Calculated properties

* Ba4AuAg2 in C2/m, no. 12, (110) face, 13.8 Å film: r2SCAN-L density of states within about 0.2 eV of the Fermi level 0.811 states/eV per atom
* SrCa2Pd2 in P4/mbm, no. 127, (100) face, 15.8 Å film: PBEsol density of states within about 0.2 eV of the Fermi level 0.352 states/eV per atom
* Zn2InSb2 in P-3m1, no. 164, (11-20) face, 8.6 Å film: r²SCAN density of states within about 0.2 eV of the Fermi level 0.349 states/eV per atom
* InSn3Bi in P2_1/m, no. 11, (100) face, 7.7 Å film: mBEEF (remark: doubtful) density of states within about 0.2 eV of the Fermi level 0.483 states/eV per atom
* RuRh2Pt in I-4m2, no. 119: vdW-DF-cx density of states within about 0.2 eV of the Fermi level 1.218 states/eV per atom, mean Fermi velocity 4.388 10⁵ m/s
* Sc2MnRh3 in P-3m1, no. 164, (11-20) face, 8.8 Å film: PBEsol density of states within about 0.2 eV of the Fermi level 0.620 states/eV per atom, spin polarisation near the Fermi level -8.45 %, largest spin moment on one atom 3.931 μB
* TiMoAl4, (001) slab, about 12 Å thick ({001} on the underlying tetragonal axes), with Ni for the outermost Ti: MS1 density of states within about 0.2 eV of the Fermi level 0.619 states/eV per atom
* BaPdP in I41md: r2SCAN+SOC density of states within about 0.2 eV of the Fermi level 0.576 states/eV per atom
* YCu4Zn2 in I4/mmm, no. 139, (101) face, 7.8 Å film: vdW-DF3-opt1 density of states within about 0.2 eV of the Fermi level 0.547 states/eV per atom
* MnCuGa in P-62m, (10-10) surface, 20.1 Å film: r²SCAN density of states within about 0.2 eV of the Fermi level 0.463 states/eV per atom, spin polarisation near the Fermi level -33.46 %, largest spin moment on one atom 4.092 μB
* Hf2ZrN2 in R3m, (11-20) surface, 8.0 Å film: PBEsol density of states within about 0.2 eV of the Fermi level 0.720 states/eV per atom
* VRu3 in Pm-3m, no. 221, (111) face, 6.5 Å film: PBEsol density of states within about 0.2 eV of the Fermi level 1.440 states/eV per atom
* Ca4Pt3Ag in R-3m: vdW-DF2 density of states within about 0.2 eV of the Fermi level 0.263 states/eV per atom
* LuCuAl in P-62m, no. 189, (10-10) face, 6.0 Å film: r2SCAN+SOC (remark: doubtful) density of states within about 0.2 eV of the Fermi level 0.864 states/eV per atom
* NiCuAl2 in Fm-3m, no. 225, (110) face, 4.1 Å film: PBEsol (remark: doubtful) density of states within about 0.2 eV of the Fermi level 0.326 states/eV per atom
* Ag3Al in C2/m, no. 12, (100) face, 6.0 Å film: PBEsol density of states within about 0.2 eV of the Fermi level 0.341 states/eV per atom
* MgY2Ag in P4/mmm: OFR2 density of states within about 0.2 eV of the Fermi level 1.011 states/eV per atom, mean Fermi velocity 2.990 10⁵ m/s
* Co2Pd in P-62m, no. 189, (10-10) face, 7.8 Å film: PBEsol density of states within about 0.2 eV of the Fermi level 1.177 states/eV per atom, spin polarisation near the Fermi level -77.07 %, largest spin moment on one atom 2.004 μB
* Ti2Pd2Sn in R-3m, no. 166: PBEsol density of states within about 0.2 eV of the Fermi level 0.979 states/eV per atom, spin polarisation near the Fermi level 28.24 %, largest spin moment on one atom 0.566 μB
* Nb3VGa2C2 in P3m1, no. 156: LDA density of states within about 0.2 eV of the Fermi level 0.489 states/eV per atom
* AgCuZn2 in R-3m, (11-20) surface, 4.1 Å film: PBEsol (remark: doubtful) density of states within about 0.2 eV of the Fermi level 0.390 states/eV per atom
* In2AsSb in P4/nmm, no. 129, (100) face, 8.5 Å film: r2SCAN+D3(BJ) (remark: doubtful) density of states within about 0.2 eV of the Fermi level 0.342 states/eV per atom
* RuIr in Pmma, no. 51, (001) face, 18.8 Å film: HISS (remark: doubtful) density of states within about 0.2 eV of the Fermi level 0.773 states/eV per atom
* Mg3Pd3Ga2 in Cmcm, no. 63, (010) face, 9.9 Å film: PBEsol density of states within about 0.2 eV of the Fermi level 0.346 states/eV per atom